First-principles data

amorphous In-Ga-Zn oxide (In:Ga:Zn = 1:1:4), 12 O atoms (those within 4 Å of the defect) at an O vacancy holding one H (charge +1; as H on metal; the missing O was bonded to 1 In and 2 Zn; nearest metals Zn at 1.7 Å, Zn at 1.7 Å, Zn at 2.8 Å, In at 3.0 Å and In at 3.3 Å) by DFT (r2SCAN) (remark: not checked against measurements; a learned potential made the glass; includes a lasting rearrangement of the glass; without the cell's charged background, about 0.2 eV higher per unit of positive charge) -> mean O 1s binding energy shift in the initial-state approximation, relative to the same atoms without the defect -0.30 eV